Calculated properties

## AlSc3N4 (space group R-3m), -0.5% uniaxial strain parallel to [11-20]
PET-OMat-S (machine-learned potential) results
V/N: 10.7 Å^3/atom

## cubic double perovskite strontium magnesium tungstate
PET-MAD-S 1.6 (machine-learned potential) results
V/N: 12.4 Å^3/atom

## niobium monophosphide (space group I41md)
optB88-vdW results
V/N: 16.2 Å^3/atom

## MoTi3Si4 (space group Pm)
PET-OMAD-S (machine-learned potential) results
V/N: 14.3 Å^3/atom